[PBEsol] Ga1 Ni1 O3 (#148), (100) surface plane, thickness t = 8.2 Å: maximum atom-resolved spin moment = 0.762 Bohr magnetons
[r2SCAN] Cr1 F6 Mg1 Rb1 (#149), (112̄0) surface plane, thickness t = 10.5 Å: maximum atom-resolved spin moment = 2.552 Bohr magnetons
[LDA] 2H-vanadium(IV) selenide (#194), two-dimensional (2D) nanosheet, 1L: maximum atom-resolved spin moment = 1.037 Bohr magnetons
[PBEsol] double perovskite Ba₂ZnReO₆ (remark: doubtful: the moment doesn't fit the electron count, so bands are partly filled on this k-mesh): maximum atom-resolved spin moment = 0.469 Bohr magnetons
[HISS] Cs2IrOCl5 (Cmcm): maximum atom-resolved spin moment = 0.897 Bohr magnetons
[HSE06] Ba1 F6 V2 (#162), (101̄1) surface plane, thickness t = 14.3 Å (remark: not the ground state): maximum atom-resolved spin moment = 2.455 Bohr magnetons
[HSEsol] O6 Ta1 Ti2 (#136), (001) surface plane, thickness t = 8.9 Å: maximum atom-resolved spin moment = 0.565 Bohr magnetons
[mBEEF] CuZrF₆ (copper(II) hexafluorozirconate) (#12), (100) surface plane, thickness t = 8.6 Å: maximum atom-resolved spin moment = 0.813 Bohr magnetons
[LDA] Cs2MgCrH6 (P-3m1): maximum atom-resolved spin moment = 1.888 Bohr magnetons
[WC] Cl2 Cu3 H6 Mg1 O6 (#164): maximum atom-resolved spin moment = 0.627 Bohr magnetons
[r2SCAN] CaV2O6 (C2/m), Re substituting for V, 25% Re (remark: doubtful): maximum atom-resolved spin moment = 0.483 Bohr magnetons
[PBEsol] Cr1 Eu1 O4 (#141), (100) surface plane, thickness t = 3.6 Å: maximum atom-resolved spin moment = 6.489 Bohr magnetons